Computed values

Task: estimate the r²SCAN result for ZrY2P3 (space group P-3m1, no. 164).
Answer: density of electronic states g(E) within roughly 0.2 eV on either side of the Fermi level 0.266 states/eV per atom

Task: estimate the N12 result for NiGeO3 (space group R32, no. 155) (R32 ordering, 75% unlike pairs).
Answer: calculated electronic band gap 0.90 eV

Task: estimate the PBEsol result for RhThP (space group F-43m, no. 216).
Answer: conduction-band effective mass 0.29 m0

Q: What does M08-HX give for Sr2NbN3 (space group C2/c) (+1% biaxial strain in the (001) plane)?
A: The calculated minimum direct band gap is 5.746 eV.

Task: estimate the SevenNet-l3i5 (machine-learned potential) result for InCu2AgPd2 (space group P-6m2, no. 187).
Answer: K0 127 GPa

Task: estimate the HSE06 result for InB4N5 (space group I-4).
Answer: calculated electronic band gap 5.68 eV

Q: What does r²SCAN give for monteponite (cadmium monoxide) ((001) biaxial strain, ε = +2%)?
A: The density of electronic states g(E) within roughly 0.2 eV on either side of the Fermi level is 0.060 states/eV per atom, the total energy per atom referenced to zero strain is 6.400 meV per atom and the mean in-plane normal stress in the tension-positive convention is 3.863 GPa.

Q: What does SCAN give for iron platinum (space group Pm-3m, no. 221) (remark: not the ground state)?
A: The density of electronic states g(E) within roughly 0.2 eV on either side of the Fermi level is 1.022 states/eV per atom, the average vF is 3.863 10⁵ m/s, the spin polarization around the Fermi energy is -72.82 %, the maximum local spin moment is 3.232 Bohr magnetons and the ΔE relative to P4/mmm is 191.0 meV per atom.
Experiment gives FePt (CuAuI type, P4/mmm) an ordered moment of 2.8 μB (for Fe, 300 K, ordered, moment parallel to c, neutron diffraction).

Task: estimate the OFR2 result for Au4RhSc5 (space group P4/mmm, no. 123).
Answer: density of electronic states g(E) within roughly 0.2 eV on either side of the Fermi level 0.676 states/eV per atom

Task: estimate the MACE-MPA-0 (machine-learned potential) result for plutonium (space group Fddd, no. 70) ((010) biaxial strain, ε = +1.2%).
Answer: lowest zone-centre optic mode frequency (negative when imaginary) 128.0 cm^-1

Task: estimate the SevenNet-l3i5 (machine-learned potential) result for KAg2PSe4 (space group I222).
Answer: volume 27.2 A^3/atom

Q: What does r2SCAN+rVV10 give for Y2Ag2Al3 (space group C2/m)?
A: The volume is 20.3 A^3/atom.

Q: What does r²SCAN give for CdCu2La2 (space group Immm, no. 71)?
A: The calculated electronic band gap is 0.00 eV.

Task: estimate the PBEsol result for AlZr3N (space group Cmcm, no. 63) ((010) biaxial strain, ε = +0.8%).
Answer: volume 17.2 A^3/atom

Q: What does r²SCAN give for cesium hexafluorostannate(IV) (space group Fm-3m, no. 225)?
A: The volume is 21.4 A^3/atom.

Q: What does HSE06 give for BaSrScTiO6 (space group F-43m)?
A: The K0 is 157 GPa.